With SevenNet-l3i5 (machine-learned potential), we obtain for Na$_{2}$MnCl$_{4}$ (Pbam) (+3% uniaxial deformation along [001], cell otherwise fixed) an E(ε) − E(0) of 2.826 meV/atom and a stress along the uniaxial loading direction (positive for tension) of 1.259 GPa.
As measured, GaP0.5As0.5 (alloy, F-43m) has a band gap of 2.05 eV. With LAK, we obtain for CuPt-ordered Ga$_{2}$PAs a calculated E$_{g}$ of 1.59 eV.
With PBE+D2, we obtain for ScAlN2 (P4/mmm) (+1.6% biaxial strain in the (100) plane, other dimensions held) an E(ε) − E(0) of 8.199 meV/atom and an average in-plane stress (tensile positive) of 8.146 GPa.
Calculations on Al$_{3}$SbAs$_{2}$ (P3m1) with PBE+D2 yield a calculated minimum direct band gap of 0.796 eV.
With HSEsol, we obtain for a nanosheet of VS$_{2}$ a highest spin moment of any atom of 1.135 Bohr magnetons.
With rev-vdW-DF2, we obtain for HfSeTe (P3m1) a K$_{0}$ of 33 GPa.
Calculations on Heusler LiNi$_{2}$Sn with GGA-PBE yield a DOS within ~0.2 eV of E$_{F}$ of 0.636 states/eV per atom, a mean carrier speed at the Fermi energy of 5.216 10⁵ m/s, a Voigt–Reuss–Hill shear modulus of 26.36 GPa, a VRH-averaged elastic modulus E of 73.25 GPa, an elastic modulus C$_{11}$ of 115.5 GPa and an elastic modulus C$_{12}$ of 108.0 GPa.
Calculations on SnWO5 (Pmc21) with HSE yield a calculated E$_{g}$ of 2.82 eV.